Simulation summary

formula  system  theory  remark  result
Nb2O5 with an amorphous structure  reaction Nb-O + H2 → Nb-H + H-O of one molecule with one Nb-O bond, transition state for attack on a representative 1.86 Å Nb–O bond, attacked Nb coordinated by 6 O, leaving O by 2 Nb at 145° to that bond  r²SCAN+rVV10  a learned potential made the glass; other bonds change too; reducing the cations instead may be far more favourable; the attacked bond doesn't fully break  imaginary frequency ν‡ with the rest of the glass network frozen 873 cm-1; internuclear distance r between the attacked niobium and the leaving oxygen 2.30 Å; Nb···H separation of the attacked centre and the guest molecule's attacking atom 1.97 Å; distance between the attacking H of the molecule and the transferred H 0.99 Å; interatomic distance between the departing O and the migrating H 1.22 Å
porous organosilicate glass (SiCOH) with a CH3:Si ratio of 2:3 (Si27C18O45H54 model)  reaction Si-CH3 + HBr → Si-Br + CH4 of one molecule with one Si-CH3 bond, transition structure for one typical scissile bond (originally 1.84 Å), attack at Si bearing 3 O and 1 C, leaving-group C attached to 3 H and 1 Si at 110°, 110° and 112° to the intact bond  r²SCAN+rVV10  the glass is a bond-switching model  imaginary frequency ν‡ with the rest of the glass network frozen 219 cm-1; internuclear distance r between the attacked silicon and the leaving carbon 2.28 Å; interatomic distance from the attacked Si center to the Br of the reacting molecule 2.93 Å; Br(molecule)–H(transferred) distance 2.05 Å; interatomic distance between the departing C and the migrating H 1.20 Å
fluorinated silicate glass (SiOF) containing 7 at.% F (Si36F8O68 cell)  reaction Si-O + HBr → Si-Br + H-O of one molecule with one Si-O bond, at the transition state, at one 1.63 Å Si–O bond picked for a low product, with the attacked Si bonded to 4 O, and the leaving O to 2 Si at 128° to the bond  r²SCAN+rVV10  the glass is a bond-switching model; the highest of 2 saddles  imaginary frequency ν‡ with the rest of the glass network frozen 383 cm-1; internuclear distance r between the attacked silicon and the leaving oxygen 1.75 Å; interatomic distance from the attacked Si center to the Br of the reacting molecule 3.21 Å; Br(molecule)–H(transferred) distance 2.76 Å; interatomic distance between the departing O and the migrating H 1.00 Å
GeSe with an amorphous structure  reaction Ge-Ge + H2 → Ge-H + H-Ge of one molecule with one Ge-Ge bond, typical 2.72 Å Ge–Ge bond, attacked Ge bonded to 2 Se and 1 Ge, leaving Ge to 2 Se and 2 Ge at angles 114°, 115°, 127° to the bond, transition state  r²SCAN+rVV10  a learned potential made the glass  imaginary frequency ν‡ with the rest of the glass network frozen 361 cm-1; d(Ge_attacked–Ge_leaving) 3.61 Å; Ge···H separation of the attacked centre and the guest molecule's attacking atom 1.82 Å; distance between the attacking H of the molecule and the transferred H 1.05 Å; interatomic distance between the departing Ge and the migrating H 1.69 Å
a-Si:H with 10 at.% H (H12Si108 model)  reaction Si-H + CH3OH → Si-OCH3 + H2 of one molecule with one Si-H bond, at one 1.5 Å bond picked for a low transition state, with the attacked Si bonded to H at 1.50, Si at 2.32, Si at 2.36 and Si at 2.37 Å, and the leaving H to 1 Si, at the transition state  r²SCAN+rVV10  a learned potential made the glass  imaginary frequency ν‡ with the rest of the glass network frozen 1129 cm-1; internuclear distance r between the attacked silicon and the leaving hydrogen 1.85 Å; interatomic distance from the attacked Si center to the O of the reacting molecule 1.85 Å; O(molecule)–H(transferred) distance 1.16 Å; r(H···H) between the transferring and leaving atoms 1.08 Å